Calculated properties

When the (011) surface of K15Ga7Al8O28(NH2)F3 in P1 is calculated with r²SCAN (remark: perhaps lowered by a distortion), the E_surf is 0.88 J m-2.
When the (131) surface of Nd5NSe4 in C2/m is calculated with r²SCAN, the E_surf is 0.77 J m-2.
We ran r²SCAN on a (1 3 0) slab of intermetallic Ba3Pt7Au8 in Cmmm and found that its E_surf is 1.18 J m-2.
When the (011) surface of NaGaGeO4 in Pna21 is calculated with r²SCAN, the E_surf is 0.94 J m-2.
When a (1 2 0) slab of Cu3TaSe2S2 in Pmn2_1 is calculated with r²SCAN, the E_surf is 0.17 J m-2.
We ran r2SCAN+rVV10 on the (10-12) surface of MoB2S4 in P-6 (remark: may be polar) and found that its E_surf is 1.14 J m-2.
We ran r2SCAN+rVV10 on the (010) surface of ZnGa2Cl4 in P21/c and found that its E_surf is 0.20 J m-2.
When a (2 1 3) slab of intermetallic HfGaAl2 in I4/mmm is calculated with r²SCAN, the E_surf is 1.75 J m-2.
When a (0 0 1) slab of Li4ZnTeO6 in Fdd2 is calculated with r²SCAN (remark: may be polar), the E_surf is 1.22 J m-2.
We ran r²SCAN on a (3 3 1) slab of intermetallic LiPd2Sn in Fm-3m and found that its E_surf is 1.01 J m-2.
When the (151) surface of ZrGeSi in Cmcm is calculated with r²SCAN, the E_surf is 1.44 J m-2.
When the (211) surface of BaTaO3 in Pm-3m is calculated with r2SCAN+rVV10, the E_surf is 1.57 J m-2.
We ran r2SCAN+rVV10 on a (2 0 -1) slab of Ag8Hg3HfSn3TcTe8Se8 in C2 (remark: perhaps lowered by a distortion) and found that its E_surf is 0.36 J m-2.
When a (0 0 1) slab of ordered Ba1.5Sr0.5CaMoO6 in P-4m2 is calculated with r²SCAN, the E_surf is 1.01 J m-2.
When a (0 1 2) slab of cesium copper sulfide CsCuS4 in P2_12_12_1 is calculated with r²SCAN (remark: perhaps lowered by a distortion), the E_surf is 0.23 J m-2.
We ran LDA on the (001) surface of Li2PrAlO4 in I-42m and found that its E_surf is 1.20 J m-2.
When a (1 0 0) slab of magnesium hafnium nitride MgHf3N4 in I4/mmm is calculated with r²SCAN, the E_surf is 1.65 J m-2.
When a (2 1 1) slab of intermetallic Mg3Cu2 in P4/mbm is calculated with r²SCAN, the E_surf is 1.05 J m-2.
We ran r2SCAN+U+rVV10 on the (001) surface of beta-V2O5 in P21/m and found that its E_surf is 0.39 J m-2.
When the (22-1) surface of Pd5Pb3 in C2/c is calculated with r²SCAN, the E_surf is 0.89 J m-2.
We ran r2SCAN+rVV10 on the (011) surface of (SF6)(F2) in P-1 and found that its E_surf is 0.10 J m-2.
We ran r²SCAN on a (1 1 1) slab of Mo2COS in Cmcm (remark: perhaps lowered by a distortion) and found that its E_surf is 0.09 J m-2.
When the (010) surface of Mo2P in Pnnm is calculated with r²SCAN, the E_surf is 1.97 J m-2.
We ran r²SCAN on a (0 1 0) slab of intermetallic CaNiGa2 in Cmcm (treated as non-magnetic) and found that its E_surf is 0.89 J m-2.
When a (1 0 0) slab of wurtzite-derived BeCN2 is calculated with r²SCAN, the E_surf is 1.49 J m-2.
When a (0 0 1) slab of intermetallic Zr5In12Sn3 in I4/m is calculated with r²SCAN, the E_surf is 0.96 J m-2.
We ran r2SCAN+rVV10 on a (2 1 1) slab of ordered In0.25Al0.75Sb in I-42m and found that its E_surf is 0.78 J m-2.
When a (1 1 0) slab of intermetallic TiPd2Zn in Fm-3m is calculated with r²SCAN, the E_surf is 1.59 J m-2.
When a (1 1 0) slab of silver copper iodide AgCu3I4 in Pmn2_1 is calculated with r²SCAN, the E_surf is 0.12 J m-2.
We ran r2SCAN+rVV10 on a (1 0 0) slab of intermetallic Rh5Bi8 in C2/m and found that its E_surf is 0.67 J m-2.
When a (5 1 -2) slab of copper cadmium gallium sulfide CuCdGaS3 in Cm is calculated with r²SCAN, the E_surf is 0.50 J m-2.
We ran r²SCAN on a (1 0 1) slab of calcium rhodium boride CaRh2B2 in Fddd and found that its E_surf is 1.63 J m-2.